{"compound": "wurtzite AlN", "space_group": "P63mc", "system": "Pd on Al's site, charge 0, spin 3/2, about C3v symmetry, nucleus: N with 3 Al at 1.86 to 1.88 Å and 1 Pd at 2.08 Å, 2.08 Å from the atom with the most spin, mean of 4 alike", "method": "PBEsol on HSE06 geometries", "¹⁴N isotropic hyperfine coupling constant [MHz]": 6.12, "axial part b of the ¹⁴N hyperfine interaction (A∥ = a_iso + 2b) [MHz]": 3.64, "¹⁴N quadrupole coupling constant e²qQ/h [MHz]": 2.23, "Voronoi spin population of the atom [electrons]": 0.320}
{"compound": "BN", "space_group": "F-43m", "system": "B on N's site, charge +3, spin 1/2, about C1 symmetry, nucleus: N with 4 B at 1.48 to 1.58 Å, 2.69 Å from the atom with the most spin", "method": "DD-PBE0 on HSE06 geometries", "remark": "this charge is never the stable one", "¹⁴N isotropic hyperfine coupling constant [MHz]": 4.35, "axial part b of the ¹⁴N hyperfine interaction (A∥ = a_iso + 2b) [MHz]": 2.08, "¹⁴N quadrupole coupling constant e²qQ/h [MHz]": 0.29, "Voronoi spin population of the atom [electrons]": 0.031}
{"compound": "wurtzite GaN", "space_group": "P63mc", "system": "Ca on Ga's site next to Li on Ga's site, charge -2, spin 1/2, about Cs symmetry, nucleus: N with 4 Ga at 1.93 to 1.97 Å, 2.91 Å from the atom with the most spin, mean of 2 alike", "method": "HSE", "¹⁴N isotropic hyperfine coupling constant [MHz]": 3.47, "axial part b of the ¹⁴N hyperfine interaction (A∥ = a_iso + 2b) [MHz]": 1.78, "¹⁴N quadrupole coupling constant e²qQ/h [MHz]": 0.26, "asymmetry of the EFG tensor": 0.58, "Voronoi spin population of the atom [electrons]": 0.030, "integrated s spin density inside the atomic PAW sphere [electrons]": 0.002}